First-principles data

Calculations on Ag on C's site in C (Fd-3m) (charge +2, spin 1/2, about C3v symmetry, nucleus: C with 4 C at 1.52 to 1.54 Å, 5.45 Å from the atom with the most spin, mean of 3 alike) with r²SCAN on HSE06 geometries (remark: in a test radical the isotropic part was over 25% off the all-electron value) yield a carbon-13 contact hyperfine coupling of 6.65 MHz and a ¹³C anisotropic hyperfine parameter b (A∥ = a + 2b) of 1.05 MHz.

With PBEsol on HSE06 geometries, we obtain for Pd on Si's site in 4H-SiC (P63mc) (4H polytype, charge -2, spin 1, on the hexagonal site of Si, about C3v symmetry, nucleus: C with 3 Si at 1.81 to 1.83 Å and 1 Pd at 2.09 Å, 2.09 Å from the atom with the most spin, mean of 3 alike) (remark: the ground state is unsure) a carbon-13 contact hyperfine coupling of 11.9 MHz, a ¹³C anisotropic hyperfine parameter b (A∥ = a + 2b) of 9.55 MHz and a N↑ − N↓ in the atom's Voronoi cell of 0.233 electrons.

Calculations on Mg incorporated on the Al sublattice complexed with C incorporated on the Al sublattice in α-Al2O3 (R-3c) (charge +3, spin 3/2, about C1 symmetry, nucleus: C with 3 O at 1.28 to 1.31 Å, part of the defect, 2.8 Å from the atom with the most spin) with HSE06 (remark: the ground state is unsure) yield a carbon-13 contact hyperfine coupling of -0.13 MHz, a ¹³C anisotropic hyperfine parameter b (A∥ = a + 2b) of 0.53 MHz, a N↑ − N↓ in the atom's Voronoi cell of 0.004 electrons and a Np↑ − Np↓ in the atom's PAW sphere of 0.002 electrons.